First-principles data

At the RPBE//rev-vdW-DF2 level, the reaction CpH* → (Cp)* + H* on Al-terminated Al3Ta(110) shows a reaction barrier measured from the adsorbed reactant of 0.66 eV and an E_TS − E(gas-phase reactant) of 0.60 eV.

According to PBEsol, the band of the scissor of SiH2 bonded to Ge and Si (one mode per cell) at the reacting site after the step Si2H6(g) → Si2H5* + H* (at two bonded surface atoms (bare Ge and bare Ge)) on otherwise H-passivated (110) surface of Ge (lateral cell size 1.4 nm²) (remark: the product may have lower forms) has a harmonic normal-mode frequency of 855 cm⁻¹.

At the ωB97X-D3(BJ) level, gaseous Si2H3 (name: disilenyl radical) shows a total Hirshfeld charge of the SiH moiety of -0.07 e, a total Hirshfeld charge of the SiH2 moiety of 0.07 e, a Hirshfeld spin population on the SiH group of 0.36 and a Hirshfeld spin population on the SiH2 group of 0.64.

At the r2SCAN-D4//ωB97X-D3(BJ) level, the MoCl4 + I⁺ + 2e⁻ channel in the electron ionization of gas-phase MoCl4I (remark: not checked against measurements; includes a large, rough spin-orbit shift) shows an E_th (thermochemical, 0 K) of 11.22 eV.

At the PBE0-D3(BJ)//ωB97X-D3(BJ) level, the gas-phase protolysis MoO2Br2 + CH3CH(CH3)OH → MoO2(CH3CH(CH3)O)Br + HBr (remark: the same calculation in ωB97M-V missed its lab check on activation energies) shows an enthalpy barrier at 298 K with respect to the free reactants on the singlet potential energy surface of 18.8 kJ mol⁻¹.

At the TASK level, V_Ge near the SiO2/Si0.75Ge0.25(001) interface with Si0.75Ge0.25 coherently strained to Si (z = 6.3 Å into Si0.75Ge0.25, with z = 0 at interface 1, site surrounded by 1 Ge and 3 Si nearest neighbours) (remark: one site in one model; one charge is only metastable; a nearby site is lower; a lower state of another sort isn't counted; the same calculation in HSE06 missed its lab check) shows a thermodynamic charge transition level ε(+1/0) referenced to the Si0.75Ge0.25 valence band maximum of -0.24 eV.

At the optB88-vdW//rev-vdW-DF2 level, SiN* dissociation to N* and Si* on the Al-terminated Al3Ti(110) surface (remark: not checked against measurements) shows a reaction energy for separately adsorbed reactants and products of 0.03 eV.

According to r²SCAN, a Ga atom (with a share of the trapped electrons; neighbours O at 1.98, 2.04, 2.04 and 2.05 Å; nearest metal Ga at 2.56 Å; 1.64 Å from the defect) at an O vacancy (charge 0; the missing O was bonded to 3 Ga; nearest metals Ga at 1.5 Å, Ga at 1.6 Å, Ga at 2.3 Å, In at 3.1 Å and Ga at 3.4 Å) in amorphous InGaO_x (In/Ga = 1/5) (remark: a learned potential made the glass) has a Δn_s in the atomic sphere relative to the same atom without the defect of 0.10.

According to r2SCAN+rVV10, the reaction Ru(dmbd)(CO)3 → Ru(dmbd)(CO)2* + CO (Ru(dmbd)(CO)3 = tricarbonyl(2,3-dimethylbutadiene)ruthenium) on hydroxylated monoclinic ZrO2(-111), with 4.5 bridging OH per nm² (1.33 nm² cell) has a QTAIM charge of the reacting O atom at the transition state of -1.26 e, a QTAIM charge of the reacting Ru atom at the transition state of 0.85 e and a QTAIM charge of the reacting C atom at the transition state of 1.02 e.

At the ωB97M-V/SMD//B3LYP-D4 level, the second transition state in the aqueous cleavage of the Zn-O bond of Zn(OH)(H2O)2-OZn(OH)(H2O)2 (a cluster model of an oxide of In, Ga, Zn or Sn, such as IGZO or ITO) by HBr (3 further explicit waters, etchant at 1 mol/L, its parts already together, a path on which the metal first binds the new group; at this point: Zn-O forms and Zn-O breaks) shows a Wiberg bond index (WBI) for the Zn-O bond to the departing group of 0.05, an intrinsic atomic orbital (IAO) charge on the Zn center of 1.50 e, a partial charge on the leaving oxygen from intrinsic atomic orbital analysis of -1.10 e and a Wiberg index for the partially formed Zn-O bond of 0.12.

At the ωB97M-V/C-PCM//B3LYP-D4 level, the reaction H2O + Si(OH)3(OSiH3) → SiH3(OH) + Si(OH)4 in aqueous solution (un-ionized molecules at 1 M in pure water, without explicit solvation) (remark: checked against only a few measurements) shows a ΔG_rxn at 25 °C of 5.4 kJ mol⁻¹.

According to LAK on r2SCAN geometries, an O atom (bonded to 2 Ga and 1 Zn; 3.62 Å from the defect) at interstitial H (charge -1; as a hydroxyl; nearest metals Ga at 2.5 Å, Ga at 2.5 Å, Zn at 2.5 Å, Zn at 2.6 Å and Zn at 2.8 Å) in amorphous GaZnO_x (Ga/Zn = 1/1) (remark: such values missed their lab check; a learned potential made the glass; metals trap two of the electrons, and in HSE06 such forms are almost never as stable as charge +1) has a ¹⁷O quadrupolar coupling constant C_Q of 5.28 MHz.

According to HSE06, isolated nickel adatom on an unsupported 2H-MoSe2 monolayer has a q at E_F = E_VBM + E_g/2 of 0.00 e, an upper end of the range of stable charges of 1 e and a minimum stable defect charge q_min of 0.00 e.

According to B2GP-PLYP-D3(BJ)//ωB97X-D3(BJ), the gas-phase dissociative electron attachment e⁻ + Ru(MeCp)H → RuH + MeCp⁻ (remark: not checked against measurements) has an E_th (thermochemical, 0 K) of 2.44 eV.

According to r2SCAN+rVV10, interstitial Cr in trigonal Te (space group P3121) has a Cr–Te nearest-neighbour bond length for charge +2 of 2.71 Å, a Cr–Te nearest-neighbour bond length for charge +1 of 2.78 Å and a Cr–Te nearest-neighbour bond length for charge 0 of 2.64 Å.

At the HSE06 ΔSCF on r2SCAN geometries level, an In atom (neighbours O at 2.10, 2.12, 2.15, 2.16, 2.23 and 2.56 Å; nearest metal Ga at 3.09 Å; 2.56 Å from the defect) at interstitial H (charge +1; as a hydroxyl; nearest metals Zn at 2.5 Å, In at 2.6 Å, Zn at 2.6 Å, In at 2.8 Å and In at 3.0 Å) in low-density a-InGaZnO4 model with ρ = 4.75 g·cm⁻³ (remark: not checked against measurements; a learned potential made the glass; without the cell's charged background, about 0.2 eV higher per unit of positive charge) shows an In 3d core-level shift (CLS) from the mean In binding energy in the pristine film of 0.24 eV.

According to ωB97X-D3(BJ), the reactant complex of the gas-phase protolysis Ni(acac)2 + N2H4 → Ni(NH2NH)(acac) + Hacac (triplet; Hacac: acetylacetone (enol), acac: acetylacetonate) has a scissile Ni–O bond distance of 1.99 Å, a Mayer bond order of the Ni–O bond broken in the reaction of 0.87, a scissile H–N bond distance of 1.02 Å, a Mayer bond order of the H–N bond broken in the reaction of 0.99, a Ni-N bond distance (bond that forms during the reaction) of 2.11 Å and a Mayer bond order of the new Ni–N bond made by the reaction of 0.43.

According to PBEsol ΔSCF on r2SCAN+rVV10 geometries, a C atom (bonded to 2 O and C) of intact adsorbed acetic acid on F-terminated amorphous Al2O3 (7.2 F nm⁻²) (areal coverage of 0.90 per square nanometer) (remark: its lab check passed, but had no case like this; one small patch, and a learned potential made the glass; the surface is metastable, as it has a lower form; less sure, as electrons probably drifted into a level that the hole pulls down) has a BE(C 1s) relative to E_vac of the surface prior to adsorption (single-line experimental calibration) of 296.42 eV.

At the rev-vdW-DF2//r2SCAN+rVV10 level, the reaction Cu(THF)2* + 2 Cl* → Cu vacancy + CuCl2(THF)2(g) at a top Cu atom (originally bonded to 4 Cl) on (001) CuCl2 (lateral cell area of 1.67 nm²) (remark: not checked against measurements; a lower magnetic state may exist; a state may be metastable; its electronic state is in doubt) shows a desorption energy of the volatile etch product of 2.36 eV.

At the r²SCAN level, a Ga atom (bonded to 4 O; 4.00 Å from the defect) at an O vacancy (charge 0; the missing O was bonded to 3 In and 1 Ga; nearest metals In at 1.3 Å, Ga at 2.0 Å, In at 2.4 Å, In at 2.5 Å and Zn at 3.1 Å) in amorphous In-Ga-Zn-O (In:Ga:Zn = 1:2:1) (remark: such values missed their lab check; a learned potential made the glass) shows a ⁷¹Ga quadrupole coupling C_Q (eQV_zz/h) of -25.3 MHz and an EFG asymmetry parameter η of 0.80.

At the r²SCAN level, ZrO2 in the tetragonal P42/nmc phase with 6.25% silicon substitution on the cation sublattice (in-plane cell vectors of the polar phase's (111) plane scaled by -1% biaxial strain, own orientation of lowest energy, one special quasi-random Zr30Si2O64 cell) (remark: the same calculation in r2SCAN+rVV10 missed its lab check) shows an energy relative to the polar orthorhombic Pca2_1 film of -43.8 meV per formula unit.

At the r²SCAN level, the Si vacancy on Si-terminated C54 TiSi2(111) (ideal cut, with a the shortest axis and c the longest) (remark: not checked against measurements; another, rearranged cut of this plane is lower) shows an effective formation energy (stoichiometric bulk reference, 300 °C) of 0.52 eV.

At the HSE06 (relaxed in HSE06) level, substitutional F on the O site in amorphous Ga-Zn-O (Ga:Zn = 1:5) (E_F at the conduction band edge, referenced to half the total energies of F2 and O2) (remark: a learned potential made the glass; not checked against measurements) shows a site-to-site standard deviation of the formation energy in charge state +1 of 0.31 eV.

According to r2SCAN-D4//ωB97X-D3(BJ), the gas-phase ion-pair formation e⁻ + AlCl(OEt) → AlCl⁻ + OEt⁺ (rearranged) + e⁻ (remark: not checked against measurements) has an E_th (thermochemical, 0 K) of 9.03 eV.

At the vdW-DF2 level, Cl2 on W(110) bearing a (2×1) half layer of O at threefold sites (coverage 0.88 per nm², reacted: split into 2 × Cl (on W), 1 Cl-Cl bond opened) (remark: not checked against measurements) shows an E_ads for reactive adsorption from the gas phase (negative if exothermic) of -4.21 eV.

At the r2SCAN + a wind-force scattering model level, the hop of a host Rh atom into an adjacent Rh vacancy in rhodium silicide (space group Pnma) (migration path of 3.09 Å, initial-to-final site vector (0, -1, 0) in crystal coordinates) (remark: this method missed its lab check; may be far off, as the crystal has few carriers; its sign is often wrong in transition metals) shows an electromigration wind-force coefficient K, Z*_wind × ρ, with j parallel to the jump vector (negative = force in the direction of electron flow) of -109 μΩ·cm.

According to HSE06 (partly with r2SCAN force constants) + T-matrix and Boltzmann transport, a substitutional Li impurity at the Hf site in monoclinic hafnium oxide (space group P21/c) (q = -3, defect density 1×10²⁰ cm⁻³, without phonon-carrier scattering, orientational average) (remark: the same calculation in r2SCAN missed its lab check on dopants that give free carriers; the defect's scattering is probably a little low; the host's anharmonic force constants fit less well than usual; rough, as an atom is too loosely held to be harmonic) has a lattice thermal conductivity reduction at room temperature of 29 % and an additional thermal resistivity at room temperature of 31 m K/kW.

At the r²SCAN level, Mo substituting for Re at the I2 intrinsic stacking fault on (0001) in rhenium (space group P63/mmc) shows a net atomic charge of Mo from Bader analysis, site nearest the fault plane of 0.62 e, a nearest-neighbor distance of Mo on the site nearest the fault plane of 2.746 Å, a Q_Bader(Mo), far from the fault of 0.63 e, a shortest interatomic distance to Mo at a site far from the fault of 2.76 Å and a relaxation volume far from the fault of 1.1 Å^3.

According to ωB97M-V//r2SCAN+rVV10, the reaction Ga* + F* + Al(CH3)3(g) → Ga(CH3)* + AlF(CH3)2(g) at a top Ga atom (originally bonded to 3 N and 3 F) on GaN(0001), with three F for every four top Ga atoms (lateral cell area of 1.40 nm²) (remark: not checked against measurements; the polar slab has an unscreened field) has a reaction energy of the ligand uptake step of -1.18 eV.

According to r2SCAN with semicore states, an O atom (bonded to 2 Ga and 2 Zn at 1.87 to 2.38 Å) in amorphous GaZnO_x (Ga/Zn = 1/2) (quenched sample no. 2, free of defects) (remark: such values missed their lab check; a learned potential made the glass) has a ¹⁷O quadrupolar coupling constant C_Q of 3.75 MHz.

At the r²SCAN level, boron arsenide (space group F-43m) (fully relaxed (111)[11-2] shear deformation) shows a true shear stress at a shear strain of 21% of 17.3 GPa, a true shear stress at a shear strain of 24.5% of 18.4 GPa, a true shear stress at a shear strain of 28% of 19.4 GPa, a true shear stress at a shear strain of 31.5% of 20.0 GPa, a true shear stress at a shear strain of 35% of 20.6 GPa and a true shear stress at a shear strain of 38.5% of 20.8 GPa.

According to DD-r2SCAN, a substitutional P impurity at the N site in beta-silicon nitride (space group P63/m) (nitrogen site having 3 silicon neighbours, mean distance 1.74 Å, excess of spin-up over spin-down worth 1 μB at charge +1 and 0 μB at charge 0, charge +1 relaxed to a metastable form) (remark: one charge is never the lowest (negative U); one vibration describes it poorly; such values missed their lab check) has a Huang–Rhys factor on the q = +1 potential energy surface, starting from the q = 0 structure of 37, an effective phonon frequency ħΩ for charge state +1 in the +1/0 configuration coordinate diagram of 26 meV, a Huang–Rhys factor on the q = 0 potential energy surface, starting from the q = +1 structure of 36, an effective phonon frequency ħΩ for charge state 0 in the +1/0 configuration coordinate diagram of 25 meV and a luminescence band width at 0 K for capture of an electron by the defect with charge +1 of 0.47 eV.